We ran DFT (r2SCAN) on CsCl-type PdIn (+2.25% [111] uniaxial strain) and found that its D(E) averaged from about 0.2 eV below to about 0.2 eV above EF is 0.316 states/eV per atom, its mean Fermi speed is 11.06 10⁵ m/s, its E_strained − E_unstrained is 3.342 meV/atom and its uniaxial stress (+ tensile, − compressive) is 3.045 GPa.

When Ni2AuSn2 (space group P3m1) (at 12 GPa) is calculated with hybrid DFT (HSE06), the D(E) averaged from about 0.2 eV below to about 0.2 eV above EF is 0.273 states/eV per atom.

When VPt2 (space group I4/mmm) is calculated with DFT (PBEsol), the D(E) averaged from about 0.2 eV below to about 0.2 eV above EF is 0.719 states/eV per atom and the mean Fermi speed is 3.102 10⁵ m/s.

When HfSn3Zr4N2 (space group Fmmm) (keeping the HfTi3Zr4N2 lattice) is calculated with r²SCAN+SOC (remark: doubtful), the D(E) averaged from about 0.2 eV below to about 0.2 eV above EF is 0.453 states/eV per atom.

When ordered Rb0.5Na0.5InSi (space group P4mm) is calculated with GAM, the D(E) averaged from about 0.2 eV below to about 0.2 eV above EF is 0.158 states/eV per atom.

When RuNiCu (space group P4mm) is calculated with PBEsol+SOC, the D(E) averaged from about 0.2 eV below to about 0.2 eV above EF is 1.236 states/eV per atom, the largest on-site spin moment is 0.305 μB and the magnitude of the largest atomic orbital magnetic moment is 0.028 μB.

We ran DFT (r2SCAN) on Ca2ZnCd3Ga2Al2 (space group C2) (+0.75% shear strain between [001] and [010]) and found that its D(E) averaged from about 0.2 eV below to about 0.2 eV above EF is 0.318 states/eV per atom, its E_strained − E_unstrained is 0.102 meV/atom and its shear stress component is 0.224 GPa.

When YAu2As2 (space group P-3m1) is calculated with hybrid DFT (HSE06), the D(E) averaged from about 0.2 eV below to about 0.2 eV above EF is 0.243 states/eV per atom.

When LaY2In (space group Pmm2) is calculated with DFT-LDA, the D(E) averaged from about 0.2 eV below to about 0.2 eV above EF is 1.367 states/eV per atom and the mean Fermi speed is 2.395 10⁵ m/s.

As measured, MnRh (tetragonal CuAu (L1_0) type, P4/mmm) has an ordered moment of 2.3 μB (for Mn, 77 K, neutron diffraction). We ran SCAN+rVV10 on MnRh (space group Pm-3m) and found that its D(E) averaged from about 0.2 eV below to about 0.2 eV above EF is 0.774 states/eV per atom, its mean Fermi speed is 4.204 10⁵ m/s, its spin polarization ratio near the Fermi energy is 73.09 % and its largest on-site spin moment is 3.689 μB.

We ran MS-B86bl on CoSb2 (space group I4/mcm) and found that its D(E) averaged from about 0.2 eV below to about 0.2 eV above EF is 0.840 states/eV per atom.

When ZrNi6Al (space group P4/mmm) ((110) biaxial strain, ε = +1.5%) is calculated with vdW-DF-cx, the D(E) averaged from about 0.2 eV below to about 0.2 eV above EF is 0.771 states/eV per atom.

When ordered BaZn2Al0.5Ga0.5Sn (space group Amm2) is calculated with DFT-LDA (remark: doubtful), the D(E) averaged from about 0.2 eV below to about 0.2 eV above EF is 0.381 states/eV per atom.

We ran MS0 on Mn2B (space group I4/mcm) (+2% biaxial strain in the (100) plane) and found that its D(E) averaged from about 0.2 eV below to about 0.2 eV above EF is 0.846 states/eV per atom, its E_strained − E_unstrained is 11.68 meV/atom and its average in-plane stress (tensile positive) is 11.63 GPa.

When WRu3Si4 (space group R3) ([11-20], [1-100] shear strain component = +0.75%) is calculated with r²SCAN+SOC, the D(E) averaged from about 0.2 eV below to about 0.2 eV above EF is 0.521 states/eV per atom, the E_strained − E_unstrained is 0.288 meV/atom and the shear stress component is 0.918 GPa.

We ran hybrid DFT (HSE06) on AgScZr2 (space group Pmm2) and found that its D(E) averaged from about 0.2 eV below to about 0.2 eV above EF is 1.163 states/eV per atom and its mean Fermi speed is 2.278 10⁵ m/s.